β-Si$_{3}$N$_{4}$(10-10) with a mixed termination of 4.5 NH$_{2}$ nm⁻² and 4.5 NH nm⁻², etch step (*N)SiF3 + H2O(g) → *NH + SiF3(OH)(g) (H2O breaking the last Si-N back bond; once the site has reacted with 2 HF; the site also has a dative bond to *NH2), 1.32 nm² cell by r2SCAN+rVV10 (remark: this method missed its lab check on barriers; a higher saddle may lie on the way; the by-product is still bonded) -> reverse barrier from the adsorbed products 1.27 eV, ΔE$_{overall}$ (maximum of later-state minus earlier-state energy, incl. desorption) 1.09 eV
zinc-blende BP (F-43m), Cd on B's site, with the pure elements as reservoirs by r2SCAN with HSE06 band edges (remark: not converged with the cell's size; not checked against measurements) -> defect formation energy E^f for a mid-gap Fermi level 5.50 eV, most stable charge state with the Fermi level at midgap -1 e
TiN(111) with a full NH adlayer extending the nitrogen sublattice, C atom (bonded to O, and to N of the surface) of intact adsorbed CO, coverage 1.08 per nm² by r2SCAN on r2SCAN+rVV10 geometries (remark: an idealized termination; a bond of the surface opens) -> ground-state QTAIM charge of C 1.95 e, final-state Bader charge of C, including the core-hole charge 0.33 e, extra electrons in the adsorbate's Bader volumes with the core hole relative to the ground state (overestimate of charge transfer) 1.93
ruthenium(0001) carrying a quarter monolayer of oxygen in hcp hollows, (2×2), band of the antisymmetric Hf-N stretch of N bonded to two C and Hf (mixed with the skeletal bend at N bonded to two C and Hf; rock of CH3 bonded to N; one mode per cell) at the reacting site after the step Hf(NMe2)4 → Hf(NMe2)3* + NMe2*, 1.0 nm² cell by rev-vdW-DF2 (remark: not checked against measurements; the product may have lower forms) -> infrared intensity I$_{⊥}$ (per cell, field perpendicular to the surface plane) 3.0 km/mol
indium gallium oxide (amorphous, 1 In per 5 Ga), O atom (bonded to 3 Ga; 3.40 Å from the defect) at interstitial H (charge +1; as a hydroxyl; nearest metals Ga at 2.3 Å, Ga at 2.5 Å, Ga at 2.7 Å, In at 2.9 Å and In at 3.1 Å) by LAK on r2SCAN geometries (remark: such values missed their lab check; a learned potential made the glass) -> ¹⁷O NMR quadrupolar coupling parameter C_Q 6.04 MHz
an extra O atom in amorphous Ni50Ta50, mean over cells by r2SCAN on a learned potential's geometries (remark: a learned potential made the glass; too high, as those sites weren't relaxed in DFT) -> median relative energy of the remaining sites above the ground-state site 1.84 eV
amorphous In-Ga-Zn oxide (In:Ga:Zn = 1:1:4), O atom (neighbours Ga at 1.85 Å (which has 4 O), Ga at 1.86 Å (3 O), Zn at 1.99 Å (5 O); 2.97 Å from the defect) at an O vacancy holding one H (charge 0; as H on metal; the missing O was bonded to 1 Ga and 2 Zn; nearest metals Zn at 1.7 Å, Ga at 1.8 Å, Zn at 2.1 Å, Zn at 3.1 Å and Zn at 3.2 Å) by LAK on r2SCAN geometries (remark: not checked against measurements; a learned potential made the glass; it may ionize in a larger cell; this form is never the stable one in HSE06) -> oxygen-17 isotropic hyperfine coupling (HFC) -57.4 MHz, ¹⁷O hyperfine principal value (smallest in magnitude) -49.0 MHz, intermediate-magnitude ¹⁷O A-tensor principal component -49.2 MHz, principal ¹⁷O HFCC (largest in magnitude) -74.0 MHz
sapphire (Al$_{2}$O$_{3}$), aluminum-site germanium paired with aluminum-site calcium, charge +1, spin 1/2, about C1 symmetry, nucleus: Al with 6 O at 1.84 to 1.98 Å, 1.87 Å from the atom with the most spin by hybrid DFT (HSE06) -> ²⁷Al quadrupolar coupling constant -1.20 MHz, asymmetry parameter η 0.88, site spin magnetisation (Voronoi-cell integration) -0.004 electrons, N$_{s}$↑ − N$_{s}$↓ in the atom's PAW sphere -0.001 electrons, integrated p spin density inside the atomic PAW sphere -0.003 electrons, d-projected spin magnetization within the atom's PAW sphere -0.001 electrons
Fd-3m silicon host with vanadium impurities at 3.12% occupancy of the Si site (1.5×10²¹ cm⁻³), periodic array of neutral dopants, at the undoped r2SCAN lattice, no spin-orbit coupling by LAK on r2SCAN geometries (remark: not checked against measurements; its carriers are neither clearly free nor bound; the valence band edge is ill-defined) -> band center of the majority-spin V d impurity band in the conduction band relative to E$_{VBM}$ 1.57 eV, minimum energy of the spin-majority V d level in the CB, measured from the valence band maximum 1.22 eV, top of the spin-majority V d-derived band in the CB, measured from the VBM 2.23 eV, fractional occupation of the majority-spin V d level in the CB 0.0 %, V weight of the majority-spin V d level in the conduction band 57 %
amorphous oxide with a metal composition of In:Ga:Zn = 1:1:2, O atom (bonded to 2 Ga and 1 Zn; 3.56 Å from the defect) at an O vacancy with one H 4.8 Å away (charge -1; as H on metal; the missing O was bonded to 1 In and 2 Zn; the metals nearest to the vacant site are In at 1.4 Å, Zn at 2.0 Å, Zn at 2.5 Å, Zn at 3.1 Å and Zn at 3.3 Å) by HSE06 on r2SCAN geometries (remark: such values missed their lab check; a learned potential made the glass; metals trap two of the electrons, and in HSE06 such forms are almost never as stable as charge +1) -> ¹⁷O NMR quadrupolar coupling parameter C_Q 5.16 MHz
single Ag adatom at an A step (with a square microfacet) of Ir(111) by transition-state theory on RPBE with r2SCAN+rVV10's prefactor (remark: the same calculation in r2SCAN+rVV10 missed its lab check on barriers) -> step-edge diffusion hop rate per path along the lower side of the step at 25 °C 2.6e+07 s⁻¹, step-edge diffusion hop rate per path along the lower side of the step at 100 °C 2.8e+08 s⁻¹, step-edge diffusion hop rate per path along the lower side of the step at 250 °C 4.1e+09 s⁻¹, step-edge diffusion hop rate per path along the lower side of the step at 400 °C 1.8e+10 s⁻¹
anatase TiO$_{2}$ (I41/amd) with Sb at 1.56% of the Ti positions and a dopant density of 4.6 × 10²⁰ /cm³, periodic array of neutral dopants, at the undoped r2SCAN lattice, no spin-orbit coupling by TASK on r2SCAN geometries (remark: not checked against measurements) -> electron Fermi energy (E$_{F}$ − E$_{c}$) with the donors replaced by host atoms and their electrons compensated by jellium 0.201 eV
amorphous oxide with a metal composition of In:Ga:Zn = 1:3:6, O atom (neighbours Ga at 1.86 Å (which has 4 O), Zn at 1.99 Å (4 O), Zn at 2.02 Å (3 O), Zn at 2.03 Å (5 O); 2.54 Å from the defect) at an O vacancy holding one H (charge +1; as H on metal; the missing O was bonded to 1 In, 1 Ga and 2 Zn; nearest metals Zn at 1.9 Å, Zn at 2.0 Å, Ga at 2.4 Å, In at 2.4 Å and Zn at 2.9 Å) by LAK ΔSCF on r2SCAN geometries (remark: not checked against measurements; a learned potential made the glass; without the cell's charged background, about 0.2 eV higher per unit of positive charge) -> O 1s XPS binding energy shift vs. the mean over O atoms in the defect-free film 0.71 eV
bare Ag(111), ordered monolayer of the carboxylic acid C12H24O3 (R-COOH → RCOO* + ½ H2, R = 11-hydroxyundecyl), 3.97 molecules per nm², 2 per cell by rev-vdW-DF2 (remark: not checked against measurements) -> reaction energy per molecule relative to the uncoated surface and gas-phase molecules (negative = favorable) -1.19 eV, reaction energy per unit area relative to the uncoated surface and gas-phase molecules (negative = favorable) -4.7 eV/nm², surface work function prior to functionalisation 4.78 eV
the gas-phase protolysis RhH2Cl + H2 → RhH3 + HCl by collision-limit rate theory on PBE0-D3(BJ)//ωB97X-D3(BJ) (remark: the same calculation in ωB97M-V missed its lab check on rates; no saddle was found, and the real rate may be far lower) -> log10 of an upper bound on the high-pressure-limit rate coefficient in cm³ molecule⁻¹ s⁻¹ at 100 °C -12.0, log10 of an upper bound on the high-pressure-limit rate coefficient in cm³ molecule⁻¹ s⁻¹ at 200 °C -11.3, log10 of an upper bound on the high-pressure-limit rate coefficient in cm³ molecule⁻¹ s⁻¹ at 300 °C -10.9, log10 of an upper bound on the high-pressure-limit rate coefficient in cm³ molecule⁻¹ s⁻¹ at 400 °C -10.6
amorphous Ga$_{2}$O$_{3}$, O atom (bonded to 3 Ga; 3.13 Å from the defect) at an O vacancy holding one H (charge -1; as H on metal; the missing O was bonded to 3 Ga; nearest metals Ga at 1.4 Å, Ga at 1.5 Å, Ga at 2.6 Å, Ga at 2.8 Å and Ga at 3.4 Å) by HSE06 on r2SCAN geometries (remark: such values missed their lab check; a learned potential made the glass; the structure isn't a minimum in HSE06; metals trap two of the electrons) -> ¹⁷O NMR quadrupolar coupling parameter C_Q 5.30 MHz
4H-SiC, carbon-site nitrogen paired with silicon-site magnesium, 4H polytype, charge 0, spin 1/2, on the hexagonal site of C and the quasi-cubic site of Si, about C1 symmetry, nucleus: Mg with 3 C at 2.06 to 2.18 Å and 1 N at 2.07 Å, part of the defect, 2.18 Å from the atom with the most spin by DD-PBE0 on HSE06 geometries -> ²⁵Mg quadrupolar coupling constant C$_{Q}$ 12.2 MHz, site spin magnetisation (Voronoi-cell integration) 0.051 electrons
RuCl₂(CO)₃ on Al-terminated RuAl(100) with a preadsorbed C₂H₅ density of 3.7 × 10¹⁴ cm⁻², 1.07 nm² cell by optB88-vdW//rev-vdW-DF2 (remark: the same calculation in rev-vdW-DF2 missed its lab check on clean surfaces; the layer rearranges into a higher form than its reference, and a lower one may exist; an adsorbed state may be short-lived; it may split as it lands; it binds differently on the clean surface) -> ΔΔE_ads vs. clean surface (positive = weaker binding) 0.89 eV
amorphous Ga-Zn oxide (Ga:Zn = 1:5), O atom (neighbours Ga at 1.85 Å (which has 4 O), Zn at 1.93 Å (4 O), Zn at 1.96 Å (4 O); 3.1 Å from the defect) at an O vacancy (charge 0; the missing O was bonded to 4 Zn; nearest metals Zn at 1.6 Å, Zn at 1.7 Å, Zn at 1.9 Å, Zn at 2.4 Å and Zn at 3.1 Å) by r2SCAN with half a core hole (remark: such values missed their lab check; a learned potential made the glass) -> O K-edge XAS onset shift vs. the same atom in the defect-free structure -0.27 eV, defect-induced shift of the same atom's O K-edge absorption centroid 0.24 eV
Cu diffusion along the coincidence interface of Ru(0001) with Si-terminated 3C-SiC(111), matched at 4:3 surface cells, rotated by 30°, SiC strained by 1.4% and 1.4% by DFT-PBEsol (remark: the same calculation in r2SCAN missed its lab check; an idealized interface; metastable, as the host can rebuild around the defect) -> Cu interstitial/interstitialcy migration energy, [2-1-10] direction 0.63 eV, Cu interstitial/interstitialcy migration energy, [01-10] direction 0.63 eV
hydroxyl-terminated hexagonal La$_{2}$O$_{3}$(0001) with a surface OH density of 10.0 nm⁻², surface O atom (bonded to 3 La, and to Hf of the adsorbate; 0.3 Å below the adsorbate-free surface's top heavy atom) beside the adsorbed product of the step O-H* + O-Hf(C5H5)(NMe2)2* → (O)2Hf(C5H5)(NMe2)* + HNMe2 (earlier: HfCp(NMe2)3 binds at O-H and loses NMe2 as HNMe2), coverage 0.83 per nm² by r2SCAN ΔSCF on r2SCAN+rVV10 geometries (remark: its lab check passed, but had no case like this; one of several forms of this termination; the surface is metastable, as it has a lower form; the substrate's O line converged slowly; the product may have lower forms) -> ΔBE_initial(O 1s) vs. substrate peak 0.75 eV
Si2N2O, recoiling Si atom, sinoite structure, axes c < b < a, bonded to 3 N and 1 O, 200-atom cell at 0 K, kicked about 3° off [001], 12° from pointing at a bonded neighbour, on a line that passes 0.2 Å from the Si atom 4.8 Å ahead, one trajectory after a recoil of 22.6 eV by r2SCAN molecular dynamics -> recoil atom kinetic energy after 37 fs 0.80 eV, recoil atom kinetic energy after 56.86 fs 0.65 eV, recoil atom kinetic energy after 84.09 fs 0.01 eV, recoil atom kinetic energy after 122.68 fs 0.16 eV, recoil atom kinetic energy after 185.84 fs 0.18 eV
anatase TiO$_{2}$ (101) (bulk I41/amd, free-standing slab, 6 cation layers), 2×1 cell, bare, doped with 1 Sr for Ti and 1 O vacancy per 39 Å² cell, dopants in the middle layers by one-shot HSE06 on r2SCAN+rVV10 orbitals and geometries (remark: not checked against measurements; the k-mesh can miss a band edge) -> depth of the valence band maximum below the higher of the two surface vacuum levels 8.44 eV, ionization potential (IP) at the face with the lower vacuum level 8.02 eV
the reaction Sc(Me-amd)Cp2* → Sc(cyclo[CCHCHCHCH])(Me-amd)(Cp)* + H* on Al/Sc-terminated Al3Sc(111) precovered with 2.0 Me-amd per nm², 2.03 nm² cell, Me-amd: N,N'-dimethylacetamidinate by RPBE//rev-vdW-DF2 (remark: the reactant is unbound in this method, so this means little) -> E$_{TS}$ − E$_{IS}$, with the adsorbed reactant as initial state 1.89 eV